Within r²SCAN+rVV10, a neutral vacancy on the gallium sublattice (V<sub>Ga</sub>) (site 1 of 3) in In<sub>4</sub>Ga<sub>3</sub>Sb<sub>7</sub> in Cm (42-site supercell, all Δμ = 0 relative to the elemental phases) (remark: doubtful: it includes the strain energy of another functional's geometry) is found to have an E<sub>f</sub> of 2.6 eV.
A neutral vacancy on the copper sublattice (V<sub>Cu</sub>) (site 1 of 5) in NiCu<sub>5</sub> in Amm2 (36-atom simulation cell, Ni-rich chemical potentials) was studied in DFT-HSE06 (remark: doubtful: it includes the strain energy of another functional's geometry), where its E<sub>f</sub> equals 1.2 eV.
Within DFT-r2SCAN, neutral antisite zirconium on the niobium sublattice (Zr<sub>Nb</sub>) in Zr<sub>3</sub>NbC<sub>2</sub>N<sub>2</sub> in R-3m (32-site supercell, all Δμ = 0 relative to the elemental phases) is found to have an E<sub>f</sub> of -0.6 eV.
A neutral vacancy on the mercury sublattice (V<sub>Hg</sub>) (site 3 of 3) in ordered Cd<sub>0.125</sub>Hg<sub>0.75</sub>Zn<sub>0.125</sub>Se in P-42m (32-site supercell, all Δμ = 0 relative to the elemental phases) was studied in DFT-PBEsol, where its E<sub>f</sub> equals 2.0 eV.
A neutral vacancy on the aluminum sublattice (V<sub>Al</sub>) in Mg<sub>3</sub>Pd<sub>4</sub>Al in I4/mmm (32-site supercell, all Δμ = 0 relative to the elemental phases) was studied in r²SCAN+D3(BJ), where its E<sub>f</sub> equals 2.8 eV.
A neutral vacancy on the indium sublattice (V<sub>In</sub>) in ordered In<sub>0.5</sub>Ga<sub>0.5</sub>P<sub>0.25</sub>Sb<sub>0.75</sub> in R-3m (32-site supercell, all Δμ = 0 relative to the elemental phases) was studied in vdW-DF2 (remark: doubtful: it includes the strain energy of another functional's geometry), where its E<sub>f</sub> equals 0.3 eV.
Within r²SCAN+SOC, a neutral Pd-on-Y antisite (8-fold site) in Y3Ir2Pd in Cmmm (24-atom cell, from the pure elements) is found to have an E<sub>f</sub> of 1.8 eV.
Within r²SCAN+D3(BJ)-ATM, neutral antisite selenium on the calcium sublattice (Se<sub>Ca</sub>) in CaLa<sub>3</sub>Se<sub>4</sub> in Pm-3m (32-site supercell, all Δμ = 0 relative to the elemental phases) (remark: doubtful: it includes the strain energy of another functional's geometry) is found to have an E<sub>f</sub> of 0.8 eV.
Within WC, a neutral In-on-Te antisite (site 1 of 3) in In3Ga2Te5 in C2/m (30-atom cell, from the pure elements) (remark: doubtful: it includes the strain energy of another functional's geometry) is found to have an E<sub>f</sub> of 0.7 eV.
Neutral hydrogen at an interstitial site (H<sub>i</sub>) in RbO<sub>4</sub>Br in Pnma (48-site supercell, all Δμ = 0 relative to the elemental phases) was studied in DFT-r2SCAN, where its E<sub>f</sub> equals -0.5 eV.
Within DFT-HSE06, neutral interstitial nickel (Ni<sub>i</sub>) in Ni<sub>2</sub>Cu<sub>4</sub>Al<sub>9</sub> in P-3m1 (45-site supercell, all Δμ = 0 relative to the elemental phases) (remark: doubtful: it includes the strain energy of another functional's geometry) is found to have an E<sub>f</sub> of -1.2 eV.
Within DFT-r2SCAN, a neutral vacancy on the aluminum sublattice (V<sub>Al</sub>) (site 5 of 5) in Ag<sub>3</sub>Al<sub>5</sub> in P1 (32-atom simulation cell, Ag-rich chemical potentials) is found to have an E<sub>f</sub> of 1.0 eV.
A neutral vacancy on the gallium sublattice (V<sub>Ga</sub>) (5-fold site) in Y<sub>2</sub>AuCu<sub>4</sub>Ga<sub>3</sub> in P-4m2 (30-site supercell, all Δμ = 0 relative to the elemental phases) was studied in r²SCAN+SOC (remark: doubtful: it includes the strain energy of another functional's geometry), where its E<sub>f</sub> equals 1.5 eV.
A neutral H interstitial in TaMo15 in Pm-3m (32-atom cell, Ta-rich) was studied in MACE-MPA-0 (machine-learned potential), where its E<sub>f</sub> equals 0.4 eV.
A neutral vacancy on the sulfur sublattice (V<sub>S</sub>) (site 8 of 8) in ordered Mg<sub>0.125</sub>Cd<sub>0.5</sub>Zn<sub>0.375</sub>S in Cm (32-site supercell, all Δμ = 0 relative to the elemental phases) was studied in r²SCAN+D3(BJ)-ATM, where its E<sub>f</sub> equals 3.3 eV.
A neutral vacancy on the calcium sublattice (V<sub>Ca</sub>) in Ca<sub>2</sub>BiTaO<sub>6</sub> in R-3 (30-site supercell, all Δμ = 0 relative to the elemental phases) was studied in DFT-PBEsol, where its E<sub>f</sub> equals 6.9 eV.